{"compound": "rhombohedral CdZn3SiO6", "space_group": "R3m, No. 160", "method": "SevenNet-0+D3(BJ) (machine-learned potential)", "remark": "doubtful: the cell is unstable against strain in DFT", "elastic stiffness c11 [GPa]": -3.07, "elastic stiffness c12 [GPa]": 315.6, "elastic stiffness c13 [GPa]": 129.9, "elastic stiffness c33 [GPa]": 321.8, "elastic stiffness c44 [GPa]": 21.80}
{"compound": "rhombohedral sodium potassium selenide NaKSe", "space_group": "R-3m, No. 166", "method": "MACE-MPA-0 (machine-learned potential)", "remark": "doubtful: the cell is unstable against strain in DFT", "elastic stiffness c11 [GPa]": 20.23, "elastic stiffness c12 [GPa]": 25.66, "elastic stiffness c13 [GPa]": 1.61, "elastic stiffness c33 [GPa]": 34.68, "elastic stiffness c44 [GPa]": -6.67}
{"compound": "cubic K3PS4", "space_group": "I-43m, No. 217", "method": "PET-MAD-S 1.6+D3(BJ) (machine-learned potential)", "elastic stiffness c11 [GPa]": 47.56, "elastic stiffness c12 [GPa]": 7.47, "elastic stiffness c44 [GPa]": -7.43}
{"compound": "cubic lithium rubidium telluride LiRbTe", "space_group": "F-43m, No. 216", "method": "WC", "remark": "doubtful: the cell is unstable against strain in DFT", "elastic stiffness c11 [GPa]": 28.22, "elastic stiffness c12 [GPa]": 10.98, "elastic stiffness c44 [GPa]": -14.19}
{"compound": "rhombohedral magnesium mercury oxide Mg3Hg2O5", "space_group": "R-3m, No. 166", "method": "PBEsol", "remark": "doubtful: the cell is unstable against strain in DFT", "elastic stiffness c11 [GPa]": 226.4, "elastic stiffness c12 [GPa]": 94.65, "elastic stiffness c13 [GPa]": 100.8, "elastic stiffness c33 [GPa]": 270.9, "elastic stiffness c44 [GPa]": -69.82}
{"compound": "LaCu2Zn2", "space_group": "I4/mmm", "method": "PET-OMAD-S (machine-learned potential)", "elastic stiffness c11 [GPa]": 79.86, "elastic stiffness c12 [GPa]": 69.54, "elastic stiffness c13 [GPa]": 78.81, "elastic stiffness c33 [GPa]": 97.91, "elastic stiffness c44 [GPa]": 24.48}
{"compound": "tetragonal NaCl2F", "space_group": "P4/mmm, No. 123", "method": "PBEsol", "remark": "doubtful: the cell is unstable against strain in DFT", "elastic stiffness c11 [GPa]": 58.68, "elastic stiffness c12 [GPa]": 3.23, "elastic stiffness c13 [GPa]": 7.51, "elastic stiffness c33 [GPa]": 92.61, "elastic stiffness c44 [GPa]": -5.14}
{"compound": "hexagonal Ti-Nb-Cu compound Ti2NbCu3", "space_group": "P-6m2, No. 187", "method": "MACE-MPA-0 (machine-learned potential)", "remark": "doubtful: the cell is unstable against strain in DFT", "elastic stiffness c11 [GPa]": 128.7, "elastic stiffness c12 [GPa]": 164.9, "elastic stiffness c13 [GPa]": 81.71, "elastic stiffness c33 [GPa]": 192.3, "elastic stiffness c44 [GPa]": 23.90}
{"compound": "tetragonal strontium cadmium fluoride SrCdF4", "space_group": "I4_1/a, No. 88", "method": "PBEsol", "elastic stiffness c11 [GPa]": 118.0, "elastic stiffness c12 [GPa]": 41.33, "elastic stiffness c13 [GPa]": 23.49, "elastic stiffness c33 [GPa]": 79.56, "elastic stiffness c44 [GPa]": 19.31}
{"compound": "PtAgZn2", "space_group": "Fm-3m", "method": "PET-OMAD-S (machine-learned potential)", "elastic stiffness c11 [GPa]": 144.7, "elastic stiffness c12 [GPa]": 145.4, "elastic stiffness c44 [GPa]": 74.43}
{"compound": "cubic Mg-Ni-Cu compound Mg2NiCu", "space_group": "Fm-3m, No. 225", "method": "EAM (force field)", "elastic stiffness c11 [GPa]": 74.62, "elastic stiffness c12 [GPa]": 82.81, "elastic stiffness c44 [GPa]": 50.45}
{"compound": "Ta2ZrSi3C6", "space_group": "P3m1", "method": "PBEsol", "remark": "doubtful: the cell is unstable against strain in DFT", "elastic stiffness c11 [GPa]": 346.7, "elastic stiffness c12 [GPa]": 112.7, "elastic stiffness c13 [GPa]": 120.1, "elastic stiffness c33 [GPa]": 366.6, "elastic stiffness c44 [GPa]": -480.4}
{"compound": "tetragonal rubidium sodium copper oxide RbNa2CuO2", "space_group": "I4/mmm, No. 139", "method": "PET-MAD-S 1.6+D3(BJ) (machine-learned potential)", "elastic stiffness c11 [GPa]": 78.31, "elastic stiffness c12 [GPa]": 23.42, "elastic stiffness c13 [GPa]": 37.79, "elastic stiffness c33 [GPa]": 41.48, "elastic stiffness c44 [GPa]": -5.31}
{"compound": "cubic Mg-Pt-Zn-In compound MgPtZnIn", "space_group": "F-43m, No. 216", "method": "HSE06", "remark": "doubtful: the cell is unstable against strain in DFT", "elastic stiffness c11 [GPa]": 90.14, "elastic stiffness c12 [GPa]": 105.8, "elastic stiffness c44 [GPa]": 60.74}
{"compound": "tetragonal Hf-Pt-Al compound HfPt5Al4", "space_group": "P4/mmm, No. 123", "method": "PBEsol", "remark": "doubtful: the cell is unstable against strain in DFT", "elastic stiffness c11 [GPa]": 184.6, "elastic stiffness c12 [GPa]": 234.3, "elastic stiffness c13 [GPa]": 166.4, "elastic stiffness c33 [GPa]": 310.4, "elastic stiffness c44 [GPa]": 85.50}
{"compound": "trigonal Ba3OTe2", "space_group": "P-3m1, No. 164", "method": "SevenNet-0 (machine-learned potential)", "remark": "doubtful: the cell is unstable against strain in DFT", "elastic stiffness c11 [GPa]": 6.20, "elastic stiffness c12 [GPa]": 70.39, "elastic stiffness c13 [GPa]": 25.51, "elastic stiffness c33 [GPa]": 59.18, "elastic stiffness c44 [GPa]": 8.72}
{"compound": "tetragonal rubidium copper chloride RbCuCl2", "space_group": "P4/nmm, No. 129", "method": "PBEsol", "remark": "doubtful: the cell is unstable against strain in DFT", "elastic stiffness c11 [GPa]": 36.16, "elastic stiffness c12 [GPa]": 41.28, "elastic stiffness c13 [GPa]": 10.25, "elastic stiffness c33 [GPa]": 46.41, "elastic stiffness c44 [GPa]": 6.49}
{"compound": "SnHgSe2", "space_group": "R3m", "method": "PET-MAD-S 1.6 (machine-learned potential)", "elastic stiffness c11 [GPa]": 63.59, "elastic stiffness c12 [GPa]": 30.95, "elastic stiffness c13 [GPa]": 38.22, "elastic stiffness c33 [GPa]": 90.71, "elastic stiffness c44 [GPa]": -14.35}
{"compound": "tetragonal Na2N3Br", "space_group": "P4/mbm, No. 127", "method": "PBEsol", "elastic stiffness c11 [GPa]": 49.13, "elastic stiffness c12 [GPa]": 41.73, "elastic stiffness c13 [GPa]": 2.75, "elastic stiffness c33 [GPa]": 58.65, "elastic stiffness c44 [GPa]": -2.84}
{"compound": "tetragonal magnesium vanadium germanide MgVGe", "space_group": "P4/nmm, No. 129", "method": "SevenNet-l3i5 (machine-learned potential)", "elastic stiffness c11 [GPa]": 87.26, "elastic stiffness c12 [GPa]": 87.77, "elastic stiffness c13 [GPa]": 60.32, "elastic stiffness c33 [GPa]": 147.8, "elastic stiffness c44 [GPa]": 16.88}
{"compound": "RuGaGe", "space_group": "F-43m", "method": "SevenNet-l3i5 (machine-learned potential)", "elastic stiffness c11 [GPa]": 114.9, "elastic stiffness c12 [GPa]": 128.4, "elastic stiffness c44 [GPa]": -18.40}
{"compound": "cubic calcium titanium tin oxide Ca2TiSnO6", "space_group": "Fm-3m, No. 225", "method": "MACE-MPA-0 (machine-learned potential)", "elastic stiffness c11 [GPa]": 310.5, "elastic stiffness c12 [GPa]": 93.38, "elastic stiffness c44 [GPa]": -312.1, "highest Gamma-point phonon wavenumber of the calculated cell [1/cm]": 833.6}
{"compound": "NbAu2", "space_group": "I4/mmm", "method": "MACE-MPA-0 (machine-learned potential)", "remark": "doubtful: the cell is unstable against strain in DFT", "elastic stiffness c11 [GPa]": 162.8, "elastic stiffness c12 [GPa]": 193.5, "elastic stiffness c13 [GPa]": 157.2, "elastic stiffness c33 [GPa]": 292.2, "elastic stiffness c44 [GPa]": 62.83}
{"compound": "trigonal silver hafnium bromide Ag2HfBr6", "space_group": "P-31m, No. 162", "method": "LDA", "elastic stiffness c11 [GPa]": 44.81, "elastic stiffness c12 [GPa]": 31.87, "elastic stiffness c13 [GPa]": 19.75, "elastic stiffness c33 [GPa]": 48.41, "elastic stiffness c44 [GPa]": -3.03, "highest Gamma-point phonon wavenumber of the calculated cell [1/cm]": 196.3}